trigonal RuRhCoAl<sub>3</sub> intermetallic (P3m1, No. 156) by DFT-PBEsol → bulk modulus 209 GPa
SnZrNb2S8 (P2/m), neutral Nb interstitial, 24-atom cell, from the pure elements by PET-OMAD-S (machine-learned potential) (remark: doubtful: it includes the strain energy of another functional's geometry) → formation energy -1.81 eV
hexagonal BaRh<sub>2</sub>In intermetallic (P6<sub>3</sub>/mmc, No. 194), (10-10)-oriented surface, 8.0 Å thick film by BEEF-vdW → density of states within about 0.2 eV of the Fermi level 0.913 states/eV per atom
trigonal K<sub>2</sub>NaAg<sub>3</sub>C<sub>6</sub>N<sub>6</sub> (P-31m, No. 162), B<sub>C</sub>, sublattice concentration 1/12 by DFT-PBEsol → substitution energy 2.01 eV
orthorhombic CuHgSeBr (Pmma, No. 51) by DFT-HSE06 → computed widest gap near the Fermi level 1.754 eV, computed gap between filled and empty levels 1.754 eV
tetragonal calcium gold silicide (CaAu<sub>2</sub>Si<sub>2</sub>) (I4/mmm, No. 139), (100)-oriented surface, 10.8 Å thick film by r2SCAN+SOC → work function 4.32 eV
orthorhombic SnSTe(110) (Imma, No. 74), 11.1 Å thick film by DFT-HSE06 → electron affinity 5.29 eV
K2MnH6 (Fm-3m, No. 225) by LDA (VWN) → largest spin moment on one atom 2.883 μB
B2 TiCo (Pm-3m, No. 221), Pt<sub>Ti</sub>, sublattice concentration 1/16 by DFT-PBEsol → density of states within about 0.4 eV of the Fermi level 1.011 states/eV per atom, spin polarisation near the Fermi level 9.09 %, net spin moment of the cell 5.361 μB, largest spin moment on one atom 0.602 μB
tetragonal europium oxybromide(101) (P4/nmm, No. 129), 10.6 Å thick film by DFT-HSE06 → net magnetic moment 2.00 μB/atom
triclinic Ge<sub>7</sub>Si<sub>7</sub>C<sub>2</sub> (P1, No. 1), N<sub>C</sub> (next to 4 Si), sublattice concentration 1/4 by DFT-HSE06 → substitution energy -1.20 eV
MoPt2-type WPt<sub>2</sub>, Sn<sub>Pt</sub>, sublattice concentration 1/18 by DFT (LDA) → density of states within about 0.4 eV of the Fermi level 0.559 states/eV per atom